When silicon on the selenium site (SiSe) in MgZn3Se4 [#215] (an ordered alloy) is calculated with DD-RSH-CAM (remark: a further charge may be stable), the maximum stable charge state, q_max is 4 e and the minimum stable charge state is -2 e. We ran r2SCAN+rVV10 with HSE06 band edges on chromium on the magnesium site (CrMg) in Mg3CdTe4 [#215] (an ordered alloy) (remark: a charge may not be stable; this method missed its lab check) and found that its maximum stable charge state, q_max is 2 e. When an interstitial argon atom (Ar_i) in HfZrO4 (HZO) [#2] (an ordered alloy) is calculated with r2SCAN with HSE06 band edges (remark: the carriers may be the host's own; a lower state may be missing; a further charge may be stable), the maximum stable charge state, q_max is 2 e and the minimum stable charge state is 0.00 e. When yttrium on the tin site (YSn) in inverse spinel zinc orthostannate [#91] is calculated with r2SCAN with HSE06 band edges (remark: this method missed its lab check), the maximum stable charge state, q_max is 1 e and the minimum stable charge state is -1 e. We ran DD-RSH-CAM on magnesium on the gallium site (MgGa) in luzonite-type Ga3AlAs4 (an ordered alloy) (remark: this method missed its lab check) and found that its maximum stable charge state, q_max is 0.00 e and its minimum stable charge state is -1 e. We ran r2SCAN with HSE06 band edges on gold on the indium site (AuIn) in InAl3P4 [#215] (an ordered alloy) and found that its maximum stable charge state, q_max is 1 e and its minimum stable charge state is -2 e. We ran HSE06 hybrid DFT on N on Se's site in Ge4Se3S [P-1] (an ordered alloy, on the 2i site with 3 Ge neighbours at a mean 2.56 Å) (remark: a lower state may be missing; a further charge may be stable; not checked against measurements) and found that its maximum stable charge state, q_max is 0.00 e and its minimum stable charge state is -1 e. When zirconium on the lanthanum site (ZrLa) in rhombohedral perovskite lanthanum aluminate is calculated with DD-RSH-CAM (remark: this method missed its lab check), the maximum stable charge state, q_max is 1 e and the minimum stable charge state is -1 e. When an interstitial silver atom (Ag_i) in B4C (boron carbide) [#8] is calculated with r2SCAN with HSE06 band edges (remark: a lower state may be missing), the maximum stable charge state, q_max is 1 e. We ran HSE06 hybrid DFT on manganese on the bismuth site (MnBi) in orthorhombic strontium bismuth tantalate [#36] (remark: a further charge may be stable; this method missed its lab check) and found that its maximum stable charge state, q_max is 4 e and its minimum stable charge state is -1 e. When interstitial Mn in zinc-blende GaP [F-43m] is calculated with HSE06 hybrid DFT (remark: a lower state may be missing; this method missed its lab check), the maximum stable charge state, q_max is 2 e and the minimum stable charge state is 0.00 e. We ran r2SCAN with HSE06 band edges on niobium on the aluminum site (NbAl) in YAG (YAG) [#230] (on the 16a site with 6 O neighbours at a mean 1.92 Å) and found that its maximum stable charge state, q_max is 2 e.